Simulation summary

Crystal; Space group; Method; Result
Ba5CaGa2O2; I4/mmm; DFT (r2SCAN); "N(E) within ~0.4 eV of EF 0.651 states/eV per atom; maximum zone-centre phonon frequency ω_max of the modelled cell 351.4 cm-1"
Rh2FeGa; #123; hybrid DFT (HSE06); "N(E) within ~0.4 eV of EF 0.259 states/eV per atom; spin polarization near the Fermi level -13.91 %; maximum zone-centre phonon frequency ω_max of the modelled cell 276.4 cm-1; maximum spin magnetic moment on a single atom 3.670 μ_B"